First-principles data

We ran HSE06 on the tetragonal BaNa$_2$SiSe$_4$ (100) surface in I$\bar{4}$2m (3.7 Å thin film) and found that its surface energy is 0.3 J/m². When the HfNbTi2O8 (0 1 0) surface in #65 (10.0 Å film) is calculated with r2SCAN, the surface energy is 0.8 J/m². We ran PBEsol on the trigonal SnHgS (11$\bar{2}$0) surface in P3m1 (9.9 Å thin film) (remark: doubtful: the reference from which the result counts may be unsound) and found that its surface energy is 0.2 J/m². When the hexagonal Sn$_3$PdLa$_3$Ge$_2$ (10$\bar{1}$0) surface in P$\bar{6}$2m (13.2 Å thin film) is calculated with PBEsol (remark: doubtful: the reference from which the result counts may be unsound), the surface energy is 0.8 J/m². When the (100) surface of CaScSe2 in P4/nmm (6.0 Å film) is calculated with r²SCAN+rVV10, the surface energy is 1.0 J/m². We ran HSE06 on the tetragonal SnIn$_4$Te$_5$ (100) surface in I4/mmm (8.8 Å thin film) (remark: doubtful: it includes the strain energy of another functional's geometry) and found that its surface energy is 0.2 J/m². When the tetragonal CoHf$_2$N$_2$ (001) surface in I4/mmm (5.8 Å thin film) is calculated with r2SCAN (remark: doubtful: the cells may be in different spin or electronic states, so their differences needn't come from the stated change), the surface energy is 1.4 J/m². We ran PBEsol on the (100) surface of BaLaNO in Pca21 (7.4 Å film) and found that its surface energy is 0.6 J/m².